Relaxed structures from a DFT study of interstitial Cr in Al7BN8 (Cm)

They can include metastable forms and reference structures, such as a clean host or a free molecule. Learned potentials proposed many of the starting structures, and made any amorphous part.

A periodic cell (Al42B6CrN48, charge +1, atomic moments summing to 2.6 μB), relaxed in r2SCAN with forces of up to 0.17 eV/Å left:
97
Lattice="9.7657 0 0.0055 4.8829 -9.1373 0.0027 -0.0177 0 -10.5579" pbc="T T T"
N 7.884 -9.135 -10.543
Al 4.973 -6.079 -10.544
N 12.861 -6.098 -10.545
Al 9.857 -3.053 -10.543
N 7.98 -3.033 -10.547
Al 9.731 -9.134 -10.413
N 12.62 -9.134 -10.444
N 5.442 -7.638 -9.669
Al 2.476 -4.58 -9.672
Al 7.36 -4.551 -9.669
N 10.364 -4.592 -9.653
N 5.482 -4.539 -9.657
Al 2.438 -1.504 -9.651
N 10.324 -1.494 -9.666
Al 7.321 -7.629 -9.648
N 10.318 -7.58 -9.6
N 5.435 -1.55 -9.602
Al 12.191 -7.516 -9.544
Al 7.308 -1.615 -9.547
Al 4.945 -7.593 -7.872
N 3.029 -4.676 -7.852
Al 4.943 -4.573 -7.885
Al 9.825 -4.562 -7.88
Al 9.827 -1.538 -7.87
N 7.894 -7.748 -7.815
Al 9.806 -7.612 -7.825
N 12.798 -7.469 -7.757
N 7.911 -4.456 -7.849
N 7.914 -1.664 -7.76
Al 4.926 -1.513 -7.826
N 3.014 -1.388 -7.818
N 5.691 -9.134 -7.052
N 10.437 -9.13 -6.985
Al 12.274 -9.135 -6.964
N 5.546 -6.077 -7.033
Al 7.381 -6.086 -7.006
N 10.584 -6.076 -7.02
B 12.23 -6.034 -7.02
N 5.696 -3.054 -7.025
B 7.343 -3.099 -7.024
N 10.424 -3.055 -7.03
Al 2.492 -3.048 -7.01
B 2.458 -0.001 -7.03
N 12.758 -6.001 -5.504
N 7.873 -3.132 -5.51
N 7.917 -9.136 -5.447
Al 5.062 -9.133 -5.287
Al 9.798 -9.133 -5.273
Al 4.898 -6.075 -5.32
N 8.047 -6.088 -5.289
Al 9.899 -6.064 -5.269
Al 5.016 -3.067 -5.271
Al 9.778 -3.058 -5.316
N 3.163 -3.044 -5.295
N 12.896 -9.135 -5.157
N 5.6 -7.575 -4.462
Al 12.255 -7.473 -4.505
Al 7.369 -1.66 -4.51
N 10.481 -1.555 -4.461
Al 7.449 -7.596 -4.434
N 5.512 -4.6 -4.354
Al 7.398 -4.63 -4.369
Al 2.514 -4.501 -4.372
N 10.395 -4.532 -4.35
Al 2.563 -1.537 -4.438
N 10.39 -7.622 -4.341
N 5.505 -1.506 -4.344
N 13.059 -7.189 -2.86
N 8.172 -1.942 -2.865
Cr 13.14 -9.133 -2.688
Al 5.151 -7.405 -2.7
Al 10.029 -1.726 -2.699
Al 9.81 -7.597 -2.564
Al 9.841 -4.609 -2.579
Al 4.958 -4.52 -2.584
Al 4.929 -1.538 -2.566
N 7.886 -7.536 -2.546
N 7.941 -4.797 -2.508
N 3.057 -4.337 -2.512
N 3.001 -1.605 -2.547
N 5.337 -9.135 -1.822
B 7.364 -6.055 -1.696
N 10.449 -6.114 -1.714
N 5.769 -6.012 -1.704
Al 12.293 -5.981 -1.734
Al 7.41 -3.15 -1.737
B 2.484 -3.07 -1.704
N 10.652 -3.115 -1.703
N 5.568 -3.018 -1.715
Al 2.426 0.001 -1.73
N 10.482 -9.134 -1.584
B 11.914 -9.135 -1.185
N 7.879 -6.1 -0.125
N 2.997 -3.033 -0.126
Al 14.577 -9.134 0.009
Al 9.768 -6.093 0.004
Al 4.885 -3.037 0

A periodic cell (Al42B6CrN48, charge +1, atomic moments summing to 0.9 μB), relaxed in r2SCAN with forces of up to 0.21 eV/Å left:
97
Lattice="9.7657 0 0.0055 4.8829 -9.1373 0.0027 -0.0177 0 -10.5579" pbc="T T T"
Al 4.975 -6.078 -10.551
N 7.875 -9.135 -10.545
Al 14.567 -9.134 -10.522
Al 9.859 -3.054 -10.548
Al 9.716 -9.133 -10.407
N 12.626 -9.135 -10.375
N 5.446 -7.629 -9.667
Al 2.479 -4.579 -9.677
Al 7.362 -4.552 -9.674
N 10.367 -4.593 -9.659
N 5.484 -4.538 -9.661
Al 2.438 -1.508 -9.651
N 10.328 -1.501 -9.664
Al 7.322 -7.624 -9.649
N 10.316 -7.579 -9.603
N 5.432 -1.551 -9.606
Al 12.19 -7.501 -9.534
Al 7.306 -1.632 -9.538
Al 4.946 -7.59 -7.871
N 3.031 -4.677 -7.854
Al 4.945 -4.57 -7.887
Al 9.827 -4.563 -7.884
N 7.914 -4.456 -7.851
Al 9.827 -1.541 -7.868
N 7.895 -7.745 -7.819
Al 9.804 -7.612 -7.825
N 12.799 -7.458 -7.76
N 7.914 -1.676 -7.763
Al 4.923 -1.517 -7.828
N 3.014 -1.389 -7.821
N 5.695 -9.134 -7.058
B 7.339 -9.136 -7.033
N 10.438 -9.133 -6.996
Al 12.277 -9.135 -6.985
N 5.549 -6.073 -7.035
Al 7.383 -6.084 -7.007
N 10.586 -6.077 -7.024
B 12.233 -6.04 -7.019
N 5.701 -3.052 -7.027
B 7.348 -3.094 -7.022
N 10.429 -3.057 -7.033
Al 2.497 -3.05 -7.01
N 7.919 -9.136 -5.453
N 12.758 -6.01 -5.498
N 7.874 -3.123 -5.501
Al 5.054 -9.134 -5.297
Al 9.8 -9.135 -5.28
Al 4.897 -6.074 -5.323
N 8.052 -6.088 -5.291
Al 9.908 -6.068 -5.269
Al 5.025 -3.064 -5.271
Al 9.778 -3.059 -5.32
N 3.169 -3.044 -5.294
N 12.908 -9.134 -5.214
N 5.599 -7.578 -4.47
Al 12.27 -7.508 -4.512
Al 7.387 -1.624 -4.514
N 10.48 -1.554 -4.467
Al 7.447 -7.597 -4.441
N 5.516 -4.601 -4.358
Al 7.401 -4.626 -4.375
Al 2.518 -4.507 -4.377
N 10.399 -4.531 -4.355
Al 2.562 -1.536 -4.443
N 10.397 -7.63 -4.343
N 5.514 -1.501 -4.346
N 13.054 -7.224 -2.858
N 8.168 -1.904 -2.858
Al 5.144 -7.417 -2.713
Al 10.025 -1.713 -2.71
Al 9.809 -7.594 -2.569
Al 9.845 -4.609 -2.586
Al 4.962 -4.522 -2.589
N 2.998 -1.603 -2.551
Al 4.926 -1.537 -2.572
Cr 13.094 -9.132 -2.503
N 7.882 -7.532 -2.548
N 7.943 -4.789 -2.515
N 3.059 -4.344 -2.517
N 5.325 -9.134 -1.813
Al 7.305 -9.136 -1.729
B 7.363 -6.058 -1.706
N 10.45 -6.115 -1.719
N 5.765 -6.02 -1.715
Al 12.292 -5.991 -1.743
B 2.48 -3.073 -1.71
Al 7.41 -3.141 -1.745
N 10.647 -3.109 -1.713
N 5.567 -3.017 -1.722
N 10.468 -9.133 -1.582
B 11.879 -9.133 -1.093
N 7.878 -6.1 -0.132
N 2.997 -3.033 -0.134
Al 9.767 -6.093 -0.002
N 12.88 -6.098 0.006
Al 4.885 -3.038 -0.005
N 7.999 -3.033 0.003

A periodic cell (Al42B6CrN48, charge +1, atomic moments summing to 4 μB), relaxed in r2SCAN with forces of up to 0.20 eV/Å left:
97
Lattice="9.7657 0 0.0055 4.8829 -9.1373 0.0027 -0.0177 0 -10.5579" pbc="T T T"
Al 4.982 -6.08 -10.553
N 7.986 -3.041 -10.552
N 7.89 -9.135 -10.53
N 12.646 -9.134 -10.473
N 12.869 -6.09 -10.55
Al 9.865 -3.05 -10.549
Al 9.712 -9.134 -10.375
N 5.442 -7.636 -9.665
Al 2.481 -4.574 -9.673
Al 7.364 -4.558 -9.671
N 10.369 -4.59 -9.655
N 5.486 -4.541 -9.658
N 10.325 -1.494 -9.662
Al 7.32 -7.626 -9.641
N 10.336 -7.581 -9.599
Al 2.437 -1.506 -9.643
N 5.453 -1.548 -9.602
Al 12.208 -7.496 -9.542
Al 7.325 -1.635 -9.545
Al 4.95 -7.595 -7.87
N 3.031 -4.675 -7.854
Al 4.945 -4.576 -7.885
Al 9.829 -4.554 -7.882
N 7.915 -4.459 -7.851
Al 9.833 -1.536 -7.866
N 7.906 -7.745 -7.814
Al 9.817 -7.611 -7.819
N 12.803 -7.474 -7.762
N 7.92 -1.661 -7.766
Al 4.936 -1.52 -7.822
N 3.026 -1.388 -7.816
N 5.703 -9.133 -7.053
B 7.344 -9.136 -7.025
N 10.445 -9.134 -6.983
Al 12.286 -9.136 -6.961
N 5.545 -6.08 -7.028
Al 7.379 -6.088 -7.004
N 10.585 -6.071 -7.022
B 12.23 -6.026 -7.022
N 5.703 -3.059 -7.025
B 7.348 -3.108 -7.024
N 10.428 -3.051 -7.026
Al 2.496 -3.046 -7.007
N 12.759 -5.995 -5.516
N 7.877 -3.138 -5.519
N 7.911 -9.136 -5.444
Al 5.077 -9.134 -5.286
Al 9.788 -9.134 -5.273
Al 4.899 -6.082 -5.309
N 8.04 -6.089 -5.288
Al 9.89 -6.058 -5.272
Al 5.009 -3.074 -5.273
Al 9.783 -3.05 -5.306
N 3.158 -3.042 -5.291
N 12.922 -9.135 -5.172
Al 12.243 -7.461 -4.523
Al 7.36 -1.672 -4.526
N 5.594 -7.58 -4.446
Al 7.442 -7.595 -4.421
N 10.382 -7.619 -4.353
N 5.512 -4.599 -4.353
Al 7.397 -4.629 -4.367
Al 2.514 -4.503 -4.371
N 10.395 -4.533 -4.352
N 10.475 -1.551 -4.443
Al 2.558 -1.538 -4.424
N 5.499 -1.511 -4.356
N 13.034 -7.166 -2.868
N 8.15 -1.966 -2.87
Cr 12.903 -9.134 -2.829
Al 5.106 -7.461 -2.678
Al 9.988 -1.67 -2.675
Al 9.816 -7.572 -2.577
Al 9.844 -4.592 -2.58
Al 4.961 -4.54 -2.582
Al 4.934 -1.56 -2.579
N 7.913 -7.53 -2.54
N 7.942 -4.808 -2.509
N 3.059 -4.324 -2.512
N 3.03 -1.604 -2.543
N 5.425 -9.134 -1.802
Al 7.332 -9.136 -1.727
B 7.368 -6.078 -1.709
N 10.451 -6.101 -1.711
N 5.769 -6.039 -1.715
Al 12.291 -5.962 -1.739
Al 7.407 -3.17 -1.741
B 2.484 -3.054 -1.714
N 10.65 -3.09 -1.712
N 5.567 -3.03 -1.712
N 10.481 -9.133 -1.564
B 11.828 -9.134 -1.073
N 7.883 -6.108 -0.12
N 2.998 -3.025 -0.123
Al 14.63 -9.134 -0.017
Al 9.771 -6.091 0.003
Al 4.886 -3.04 0.002

A periodic cell (Al42B6CrN48, atomic moments summing to 1.8 μB), relaxed in r2SCAN with forces of up to 0.60 eV/Å left:
97
Lattice="9.7657 0 0.0055 4.8829 -9.1373 0.0027 -0.0177 0 -10.5579" pbc="T T T"
N 7.895 -9.12 -10.47
Al 14.618 -9.124 -10.455
Al 4.963 -6.075 -10.514
Al 9.722 -6.08 -10.521
N 12.838 -6.066 -10.502
Al 4.854 -3.017 -10.532
N 7.979 -3.038 -10.518
Al 9.859 -3.038 -10.503
Al 9.758 -9.118 -10.442
N 12.772 -9.061 -10.213
N 5.468 -7.594 -9.597
Al 7.328 -7.612 -9.596
N 10.323 -7.565 -9.578
Al 2.464 -4.558 -9.614
N 10.352 -4.582 -9.613
N 5.464 -4.524 -9.626
Al 7.344 -4.545 -9.621
Al 7.334 -1.552 -9.57
Al 2.45 -1.49 -9.6
N 5.449 -1.528 -9.6
N 10.351 -1.511 -9.599
Al 12.207 -7.488 -9.461
N 7.884 -7.733 -7.761
Al 4.928 -7.575 -7.824
Al 9.791 -7.606 -7.802
N 3.012 -4.662 -7.789
Al 4.923 -4.562 -7.845
Al 9.809 -4.553 -7.839
N 7.895 -4.459 -7.809
Al 4.927 -1.504 -7.821
Al 9.8 -1.535 -7.829
N 3.013 -1.38 -7.768
N 12.78 -7.417 -7.684
N 7.885 -1.68 -7.745
N 5.675 -9.125 -7.01
B 7.317 -9.124 -6.986
N 10.412 -9.124 -6.965
Al 12.253 -9.121 -6.972
N 5.518 -6.062 -6.97
Al 7.355 -6.079 -6.96
N 10.556 -6.07 -6.982
B 7.325 -3.072 -7
Al 2.475 -3.032 -6.966
N 5.673 -3.043 -7.001
N 10.403 -3.045 -6.979
B 12.204 -6.061 -6.938
N 7.835 -3.106 -5.48
N 7.868 -9.12 -5.394
N 12.708 -6.04 -5.396
Al 5.001 -9.128 -5.255
Al 4.841 -6.079 -5.261
Al 9.737 -3.041 -5.27
Al 9.756 -9.119 -5.247
N 12.885 -9.135 -5.232
N 8.005 -6.089 -5.242
Al 9.876 -6.072 -5.232
Al 4.985 -3.057 -5.248
N 3.124 -3.039 -5.248
Al 7.341 -1.571 -4.529
N 5.496 -7.583 -4.38
Al 7.354 -7.579 -4.377
Al 12.241 -7.6 -4.365
Al 7.356 -4.613 -4.353
Al 2.513 -1.532 -4.395
N 10.426 -1.536 -4.407
N 10.351 -7.619 -4.319
N 5.475 -4.59 -4.33
Al 2.468 -4.508 -4.341
N 10.346 -4.522 -4.317
N 5.474 -1.503 -4.334
N 8.188 -2.125 -2.912
N 12.911 -7.269 -2.677
Al 4.984 -7.55 -2.603
Al 9.707 -7.548 -2.57
Al 4.929 -4.54 -2.561
Al 10.047 -1.605 -2.619
Al 4.874 -1.512 -2.553
N 7.814 -7.487 -2.511
N 7.886 -4.826 -2.492
Al 9.79 -4.574 -2.549
N 3.03 -4.311 -2.496
N 2.95 -1.617 -2.513
B 7.711 -0.976 -2.326
Al 7.339 -9.116 -1.659
N 10.222 -9.082 -1.67
N 5.689 -6.06 -1.699
B 7.303 -6.112 -1.714
N 10.403 -6.079 -1.686
Al 12.242 -5.883 -1.682
Al 7.355 -3.254 -1.661
N 10.612 -3.084 -1.679
B 2.453 -3.028 -1.694
N 5.536 -3.018 -1.704
N 0.547 -0.003 -1.706
Cr 12.128 -8.62 -1.484
N 7.851 -6.091 -0.091
N 2.984 -3.017 -0.092

A periodic cell (Al42B6CrN48, atomic moments summing to 3.1 μB), relaxed in r2SCAN with forces of up to 0.77 eV/Å left:
97
Lattice="9.7657 0 0.0055 4.8829 -9.1373 0.0027 -0.0177 0 -10.5579" pbc="T T T"
Al 4.867 -9.115 -10.471
Al 4.969 -6.071 -10.512
Al 9.735 -6.09 -10.524
N 12.848 -6.06 -10.498
Al 4.853 -3.017 -10.533
N 7.971 -3.029 -10.52
Al 9.853 -3.038 -10.503
N 7.875 -9.118 -10.449
Al 9.729 -9.133 -10.44
N 12.811 -9.072 -10.205
N 5.474 -7.583 -9.593
Al 7.327 -7.605 -9.592
N 10.34 -7.58 -9.59
Al 2.463 -4.56 -9.618
N 10.35 -4.585 -9.616
N 5.47 -4.519 -9.624
Al 7.348 -4.542 -9.62
Al 2.442 -1.494 -9.597
N 5.449 -1.531 -9.599
Al 7.337 -1.539 -9.56
N 10.35 -1.517 -9.598
Al 12.236 -7.501 -9.465
N 7.891 -7.732 -7.76
Al 4.932 -7.575 -7.824
Al 9.8 -7.611 -7.811
N 3.015 -4.662 -7.793
Al 4.926 -4.564 -7.846
Al 9.812 -4.555 -7.842
N 7.898 -4.454 -7.804
Al 4.927 -1.507 -7.821
Al 9.801 -1.536 -7.831
N 3.013 -1.384 -7.765
N 12.784 -7.419 -7.68
N 7.886 -1.683 -7.731
N 5.674 -9.126 -7.009
B 7.318 -9.127 -6.986
N 10.413 -9.127 -6.966
Al 12.253 -9.119 -6.965
N 5.521 -6.063 -6.969
Al 7.357 -6.08 -6.962
N 10.559 -6.072 -6.99
B 7.327 -3.072 -6.994
Al 2.476 -3.037 -6.97
N 5.677 -3.045 -6.997
N 10.405 -3.048 -6.981
B 12.208 -6.06 -6.944
N 7.845 -3.111 -5.459
N 7.868 -9.123 -5.394
N 12.71 -6.038 -5.406
Al 4.994 -9.128 -5.252
Al 4.843 -6.085 -5.259
Al 9.746 -3.05 -5.271
N 3.125 -3.044 -5.252
Al 9.757 -9.121 -5.249
N 12.873 -9.134 -5.212
N 8.007 -6.091 -5.246
Al 9.876 -6.074 -5.241
Al 4.983 -3.066 -5.249
Al 7.33 -1.579 -4.543
N 5.498 -7.588 -4.383
Al 7.349 -7.58 -4.381
Al 12.242 -7.577 -4.359
Al 7.358 -4.624 -4.353
Al 2.505 -1.537 -4.41
N 10.419 -1.541 -4.414
N 10.35 -7.618 -4.331
N 5.479 -4.595 -4.33
Al 2.475 -4.514 -4.344
N 10.354 -4.53 -4.32
N 5.473 -1.511 -4.335
N 8.202 -2.044 -2.861
N 12.95 -7.254 -2.694
Al 4.994 -7.556 -2.592
Al 9.681 -7.554 -2.592
Al 4.928 -4.55 -2.562
Al 10.113 -1.595 -2.612
Al 4.835 -1.536 -2.565
N 7.803 -7.462 -2.52
N 7.902 -4.807 -2.497
Al 9.81 -4.593 -2.55
N 3.031 -4.311 -2.5
N 2.913 -1.64 -2.527
B 7.729 -0.927 -2.298
Al 7.384 -9.11 -1.659
N 10.055 -9.109 -1.689
N 5.701 -6.052 -1.694
B 7.305 -6.104 -1.716
N 10.424 -6.11 -1.689
Al 12.272 -5.891 -1.689
Al 7.347 -3.256 -1.658
N 10.604 -3.102 -1.676
B 2.447 -3.038 -1.696
N 5.533 -3.022 -1.71
N 0.591 -0.003 -1.704
Cr 11.954 -8.534 -1.452
N 7.864 -6.086 -0.091
N 2.982 -3.017 -0.095

A periodic cell (Al42B6CrN48, charge -1, atomic moments summing to 1.1 μB), relaxed in r2SCAN with forces of up to 0.45 eV/Å left:
97
Lattice="9.7657 0 0.0055 4.8829 -9.1373 0.0027 -0.0177 0 -10.5579" pbc="T T T"
Al 9.776 -6.116 -10.461
Al 4.874 -3.084 -10.516
Al 9.887 -3.069 -10.492
N 8.007 -3.046 -10.502
N 3.094 -0.046 -10.487
Al 4.98 -0.026 -10.5
Al 9.741 -0.028 -10.506
Al 4.904 -6.138 -10.433
N 12.809 -6.12 -10.43
N 7.923 -6.176 -10.236
N 5.467 -7.685 -9.559
N 10.369 -7.646 -9.571
Al 12.23 -7.625 -9.57
Al 2.474 -4.613 -9.579
N 5.476 -4.579 -9.591
N 10.375 -4.593 -9.578
Al 7.363 -4.549 -9.585
N 5.484 -1.574 -9.606
Al 7.365 -1.55 -9.609
Al 2.484 -1.548 -9.597
N 10.373 -1.525 -9.588
Al 7.349 -7.746 -9.478
Al 9.825 -7.666 -7.803
Al 4.933 -7.642 -7.788
Al 4.949 -4.602 -7.812
Al 9.816 -4.572 -7.813
N 7.903 -4.43 -7.752
N 7.912 -1.644 -7.797
Al 9.826 -1.56 -7.815
Al 4.939 -1.541 -7.829
N 3.029 -1.446 -7.767
N 7.911 -7.824 -7.687
N 12.791 -7.515 -7.733
N 3.033 -4.726 -7.744
N 5.547 -6.12 -6.956
Al 7.388 -6.118 -6.967
N 10.58 -6.119 -6.989
B 12.223 -6.123 -6.957
N 5.684 -3.06 -6.994
B 7.342 -3.039 -6.993
N 0.808 -0.039 -6.965
N 5.534 -0.04 -6.951
Al 2.489 -3.078 -6.939
N 10.417 -3.067 -6.948
B 2.455 -0.047 -6.927
Al 7.373 -0.032 -6.936
N 7.843 -3.013 -5.495
N 12.774 -6.131 -5.369
N 2.961 -0.063 -5.382
Al 4.895 -6.127 -5.233
N 8.025 -6.105 -5.236
Al 9.906 -6.118 -5.232
N 3.142 -3.064 -5.225
Al 5.005 -3.051 -5.231
Al 9.742 -3.09 -5.226
Al 0.124 -0.042 -5.213
Al 4.862 -0.031 -5.236
N 8.018 -0.03 -5.218
Al 7.362 -4.54 -4.484
N 10.393 -7.663 -4.355
Al 2.55 -4.576 -4.351
N 10.466 -4.593 -4.379
Al 12.254 -7.671 -4.347
N 5.488 -7.629 -4.309
Al 7.379 -7.629 -4.347
N 5.489 -4.603 -4.334
Al 2.478 -1.598 -4.317
N 10.355 -1.593 -4.298
N 5.497 -1.52 -4.313
Al 7.384 -1.522 -4.318
N 8.267 -3.799 -2.989
N 8.025 -7.92 -2.647
Al 9.874 -7.664 -2.571
Al 10.004 -4.531 -2.592
N 12.725 -7.757 -2.497
Al 4.853 -7.716 -2.549
Al 4.98 -4.618 -2.521
N 3.024 -4.471 -2.487
N 3.044 -1.772 -2.478
Al 4.942 -1.557 -2.542
Al 9.79 -1.573 -2.525
N 7.887 -1.251 -2.453
B 7.77 -4.989 -2.353
B 12.199 -9.115 -1.704
N 10.41 -6.113 -1.671
B 2.484 -3.09 -1.689
N 5.548 -3.064 -1.68
N 10.647 -3.051 -1.661
Al 7.37 -2.863 -1.654
Al 2.486 -0.185 -1.671
N 0.646 -0.059 -1.675
N 5.696 -0.028 -1.684
N 5.32 -6.202 -1.649
Al 12.297 -6.116 -1.64
Cr 7.317 -6.432 -1.538
N 3.009 -3.088 -0.06
N 7.869 -0.001 -0.062

A periodic cell (Al42B6CrN48, charge -1, atomic moments summing to 2.5 μB), relaxed in r2SCAN with forces of up to 0.50 eV/Å left:
97
Lattice="9.7657 0 0.0055 4.8829 -9.1373 0.0027 -0.0177 0 -10.5579" pbc="T T T"
Al 9.762 -6.128 -10.457
Al 4.88 -3.085 -10.518
N 8.007 -3.056 -10.493
Al 9.884 -3.07 -10.488
N 3.105 -0.058 -10.482
Al 4.989 -0.031 -10.496
Al 9.753 -0.022 -10.505
Al 4.885 -6.12 -10.428
N 12.791 -6.124 -10.429
N 7.951 -6.194 -10.175
N 5.47 -7.673 -9.567
N 10.383 -7.657 -9.573
Al 12.235 -7.635 -9.572
Al 2.469 -4.614 -9.579
N 5.474 -4.575 -9.589
Al 7.366 -4.572 -9.584
N 10.377 -4.593 -9.582
Al 2.488 -1.551 -9.596
N 5.492 -1.58 -9.605
Al 7.371 -1.557 -9.601
N 10.376 -1.524 -9.591
Al 7.363 -7.752 -9.47
Al 9.827 -7.668 -7.808
Al 4.939 -7.638 -7.792
Al 4.953 -4.596 -7.811
Al 9.815 -4.57 -7.819
N 7.916 -1.644 -7.788
Al 9.829 -1.554 -7.818
N 3.035 -1.45 -7.768
Al 4.944 -1.539 -7.829
N 7.914 -7.837 -7.678
N 12.796 -7.513 -7.736
N 3.036 -4.724 -7.746
N 7.902 -4.422 -7.74
N 5.551 -6.116 -6.959
Al 7.394 -6.124 -6.973
N 10.582 -6.117 -6.996
B 12.224 -6.119 -6.965
N 5.69 -3.056 -6.99
N 10.418 -3.062 -6.955
B 7.345 -3.043 -6.983
N 0.811 -0.036 -6.97
Al 2.491 -3.075 -6.943
B 2.461 -0.041 -6.924
N 5.538 -0.039 -6.948
Al 7.377 -0.028 -6.937
N 7.844 -3.015 -5.469
N 12.775 -6.125 -5.374
N 2.958 -0.056 -5.381
Al 4.896 -6.123 -5.239
N 8.032 -6.111 -5.243
Al 9.908 -6.116 -5.239
N 3.143 -3.054 -5.23
Al 9.745 -3.076 -5.238
Al 5.006 -3.038 -5.236
Al 0.132 -0.033 -5.219
Al 4.856 -0.017 -5.234
N 8.025 -0.023 -5.22
Al 7.361 -4.561 -4.484
N 10.405 -7.654 -4.358
Al 12.258 -7.665 -4.352
Al 2.546 -4.568 -4.375
N 10.464 -4.578 -4.395
N 5.487 -7.622 -4.312
Al 7.385 -7.619 -4.316
N 5.479 -4.591 -4.34
Al 2.486 -1.587 -4.316
N 10.362 -1.584 -4.299
N 5.498 -1.509 -4.314
Al 7.382 -1.506 -4.326
N 8.272 -3.897 -2.936
N 8.087 -7.985 -2.659
Al 4.837 -7.693 -2.564
Al 9.889 -7.676 -2.567
Al 10.076 -4.502 -2.6
N 12.714 -7.766 -2.495
Al 4.911 -4.581 -2.545
N 2.976 -4.463 -2.499
N 3.049 -1.783 -2.475
Al 4.947 -1.548 -2.542
Al 9.809 -1.54 -2.526
N 7.903 -1.274 -2.46
B 7.694 -5.033 -2.361
B 12.206 -9.131 -1.698
N 5.227 -6.15 -1.663
N 10.381 -6.093 -1.684
B 2.48 -3.073 -1.685
N 5.554 -3.066 -1.689
N 10.645 -3.018 -1.656
Al 2.511 -0.193 -1.668
N 0.663 -0.022 -1.677
N 5.719 -0.039 -1.675
Al 12.289 -6.12 -1.64
Al 7.383 -2.871 -1.642
Cr 7.169 -6.529 -1.525
N 3.012 -3.09 -0.066
N 7.885 -0.013 -0.064

A periodic cell (Al42B6CrN48, charge +4, atomic moments summing to 1.8 μB), relaxed in r2SCAN with forces of up to 0.20 eV/Å left:
97
Lattice="9.7657 0 0.0055 4.8829 -9.1373 0.0027 -0.0177 0 -10.5579" pbc="T T T"
N 7.986 -9.121 -10.543
Al 9.853 -9.103 -10.533
Al 4.957 -6.141 -10.542
Al 9.717 -6.084 -10.533
N 12.857 -6.124 -10.528
Al 9.707 -0.021 -10.519
N 8.049 -3.067 -10.413
Al 7.241 -4.661 -9.798
Al 2.589 -4.537 -9.817
Al 2.559 -1.547 -9.811
N 5.412 -4.553 -9.658
Al 7.24 -1.521 -9.669
N 5.452 -7.666 -9.591
Al 7.334 -7.667 -9.628
N 10.333 -7.564 -9.582
Al 12.214 -7.587 -9.606
N 10.38 -4.523 -9.596
N 10.355 -1.563 -9.592
N 5.398 -1.549 -9.645
Cr 8.937 -3.208 -8.455
N 7.996 -4.647 -8.043
N 2.975 -4.526 -7.977
N 2.929 -1.558 -7.962
Al 4.885 -4.556 -7.879
Al 4.831 -1.509 -7.885
Al 9.795 -7.688 -7.825
Al 4.925 -7.553 -7.83
Al 10.845 -4.787 -7.809
N 7.774 -1.785 -7.77
Al 1.006 -1.365 -7.815
N 7.897 -7.705 -7.723
N 12.791 -7.582 -7.707
N 5.52 -6.024 -6.996
Al 7.372 -6.048 -6.961
Al 2.638 -3.053 -6.96
N 10.421 -3.086 -7.042
N 5.604 -3.015 -6.958
N 5.507 -0.067 -6.989
N 5.768 -8.957 -6.89
N 10.677 -6.312 -6.877
Al 7.361 -0.094 -6.941
B 7.273 -8.703 -6.728
B 12.162 -6.595 -6.696
B 7.074 -2.738 -6.733
N 7.863 -9.059 -5.368
N 12.754 -6.19 -5.358
N 7.776 -3.007 -5.4
Al 9.709 -3.042 -5.297
Al 4.948 -9.114 -5.195
Al 9.768 -9.131 -5.239
Al 4.892 -6.101 -5.248
N 7.977 -6.057 -5.24
Al 9.833 -6.118 -5.192
N 3.098 -3.049 -5.236
Al 4.956 -3.049 -5.166
N 7.971 -0.029 -5.219
Al 2.462 -4.567 -4.365
N 10.346 -4.542 -4.399
Al 2.462 -1.531 -4.367
N 10.35 -1.548 -4.395
Al 12.23 -7.701 -4.266
N 5.476 -7.589 -4.311
N 10.359 -7.643 -4.303
Al 7.348 -7.532 -4.294
N 5.465 -4.6 -4.336
Al 7.328 -4.589 -4.325
N 5.465 -1.493 -4.325
Al 7.331 -1.475 -4.273
Al 4.947 -4.576 -2.56
Al 9.818 -4.596 -2.609
N 3.029 -4.467 -2.551
N 3.023 -1.638 -2.554
Al 4.939 -1.525 -2.552
Al 9.827 -1.5 -2.603
N 12.785 -7.777 -2.463
Al 4.934 -7.639 -2.536
Al 9.815 -7.601 -2.533
N 7.901 -7.477 -2.498
N 7.912 -4.688 -2.499
N 7.918 -1.404 -2.462
B 2.477 -3.049 -1.829
N 10.597 -3.049 -1.837
Al 7.359 -9.129 -1.711
N 10.577 -9.132 -1.705
B 12.195 -9.128 -1.682
N 5.691 -6.107 -1.716
B 7.319 -6.139 -1.716
N 10.406 -6.072 -1.684
Al 12.243 -6.111 -1.703
N 5.564 -3.05 -1.714
Al 7.397 -3.052 -1.686
N 0.637 -0.024 -1.679
N 2.981 -3.043 -0.281
N 7.845 -6.146 -0.149
Al 10.016 -3.036 -0.129
N 7.832 -0.01 -0.059
Al 4.871 -3.044 -0.043
